Simulation summary

- S4SnV (P3m1), biaxially strained by +1% in the (0001) plane: DFT-HSE06 net spin moment 0.17 μ_B/atom
- Fe9PdPt2 (P4/mmm), biaxially strained by +4.5% in the (100) plane: DFT-PBE net spin moment 2.18 μ_B/atom
- L12 MnNi3: DFT-r2SCAN net spin moment 1.38 μ_B/atom; vs expt.: saturation moment per atom 1.1 μB (Cu3Au(L1_2) type, ordered, extrapolated to 0 K, highest reported value)
- Cu3Mn2 (C2/m): DFT (LDA) net spin moment 1.23 μ_B/atom
- perovskite yttrium chromite, ferromagnetic: PBE+U net spin moment 0.60 μ_B/atom
- Mn2Zr2O7 (Ima2): DFT-r2SCAN net spin moment 0.73 μ_B/atom
- C2Co3Fe3Zn2 (P4mm), biaxially strained by +2% in the (001) plane: DFT-PBEsol net spin moment 0.52 μ_B/atom
- Mn2OTe (P3m1): DFT-PBE net spin moment 2.14 μ_B/atom
- ferric chloride (FeCl3) (P6_3/mcm): rev-vdW-DF2 net spin moment 0.25 μ_B/atom
- S6SnTiV, isolated sheet, biaxial strain ε∥ = +1%: DFT-PBEsol net spin moment 0.07 μ_B/atom
- TaVSe5 (I4mm): DFT-PBEsol net spin moment 0.12 μ_B/atom
- TiNbO4 (I-4m2): RPBE net spin moment 0.10 μ_B/atom
- Ge2LuMn6Sn4 (P6/mmm): DFT-PBE net spin moment 0.93 μ_B/atom
- corundum vanadium sesquioxide (R-3c), biaxially strained by +1.5% in the (0001) plane: DFT-PBE net spin moment 0.44 μ_B/atom
- VSe2 (P-3m1), +6.75% shear strain between [11-20] and [1-100]: PBE+D3(BJ) net spin moment 0.00 μ_B/atom
- ordered CrP0.5Sb0.5 (P-6m2): r2SCAN+rVV10 (remark: not the ground state) net spin moment 1.50 μ_B/atom
- Co2Fe3Pt (P-3m1): DFT-r2SCAN net spin moment 2.22 μ_B/atom
- IrLi4O6Ru (C2), (010)-plane biaxial strain: +2.4%, cell clamped out of plane: TPSS net spin moment 0.09 μ_B/atom
- Bi2CdMn (P4/nmm): HSE03 net spin moment 0.00 μ_B/atom
- GeMo2PbTe6 (R3): LDA (VWN) net spin moment 0.39 μ_B/atom
- α-ferric oxide (R-3c): rSCAN net spin moment 0.00 μ_B/atom; vs expt.: saturation moment per atom 0.002 μB (α (hematite), in a saturating field, along perpendicular to [111], weak ferromagnetic moment of canted antiferromagnet)
- O4TiV (P-42_1m): DFT (LDA) net spin moment 0.17 μ_B/atom
- Ni7Pd (P2/m), biaxially strained by -1.5% in the (001) plane: DFT (LDA) net spin moment 0.58 μ_B/atom
- Co3Ir (Cmmm), biaxially strained by +1.5% in the (001) plane: DFT-PBEsol net spin moment 1.26 μ_B/atom